First-principles data

YB2C2 in I4/mcm by r2SCAN => magnetic moment 0.00 μB/atom
CsAu in Fm-3m by an independent-particle absorption spectrum (r2SCAN, shifted to HSE06's gap) => calculated height of the onset of absorption above the band gap 0.00 eV, birefringence at 589 nm 0.000, refractive index at 589 nm 2.31
PtSbAs in Pca2_1 by r2SCANh => calculated least direct gap 0.96 eV, density 10.72 g/cm³, energy above competing phases 25 meV/atom
BaGa2Al2Se7 in Pmn2_1 by r2SCAN => shear modulus 16 GPa, Young's modulus 41 GPa
Fe9AsTe7 (101) in P4mm by r2SCAN => surface energy 0.45 J/m2
LuS2 (111) in Pnma by r2SCAN+rVV10 (remark: perhaps lowered by a distortion) => surface energy 0.75 J/m2
Bi3ScS6 in R-3 by r2SCAN's bands fitted to HSE06's (with spin-orbit coupling) => band gap of the bands used, in HSE06 with spin-orbit coupling 1.78 eV
HfTi3Nb2Sb2 in Pmm2 by PBEsol => shear modulus 32 GPa, Young's modulus 88 GPa
Ca2MgPd3 (01-12) in R-3m by r2SCAN => work function 3.14 eV
TiSiO4 in Cmmm by r2SCAN => magnetic moment 0.00 μB/atom
Mg2ZnSbAs in P3m1, temperature: 300 by Boltzmann equation in PET-MAD, on a structure that the potential relaxed and DFT didn't => mean lattice thermal conductivity at 300 K by the Boltzmann equation in a learned potential 1.23 W/(m K), lattice thermal conductivity in its best direction at 300 K by the Boltzmann equation in a learned potential 1.35 W/(m K), lattice thermal conductivity in its worst direction at 300 K by the Boltzmann equation in a learned potential 1.00 W/(m K), ratio of the best direction's lattice thermal conductivity to the worst's at 300 K by the Boltzmann equation in a learned potential 1.35, mean lattice thermal conductivity with one isotope of each element at 300 K by the Boltzmann equation in a learned potential 1.25 W/(m K), mean width of the phonons, as a share of their frequency, at 300 K by the Boltzmann equation in a learned potential 4.77 %
SrCa3Al2Ge2O12 in P-4m2 by r2SCAN+rVV10 => density 4.77 g/cm³, energy above competing phases 100 meV/atom, cohesive energy 5.66 eV/atom, states at Fermi level 0.39 per eV per atom
RbNi2CoO6 in C2/m, temperature: 300 by Boltzmann equation in r2SCAN+U => mean lattice thermal conductivity at 300 K by the Boltzmann equation in r2SCAN+U 43.01 W/(m K), lattice thermal conductivity in r2SCAN+U at 300 K in the worst direction 1.79 W/(m K), ratio of the lattice thermal conductivity in r2SCAN+U at 300 K in the best direction to that in the worst 38.0, mean width of the phonons, as a share of their frequency, in r2SCAN+U at 300 K 0.6 %, share of the lattice thermal conductivity that is tunnelling between modes at 300 K by the Boltzmann equation in r2SCAN+U 0.95 %
PbSnGe2Te4 in R3m by r2SCAN+rVV10 => lowest optical vibration 38 cm⁻¹, highest vibration at Γ, with the longitudinal shift 162 cm⁻¹
HfZrAsTe in R3m by r2SCAN+rVV10 => volume 22.0 Å³/atom
Pd4Au3In in I4/mmm by r2SCAN => formation energy -0.30 eV/atom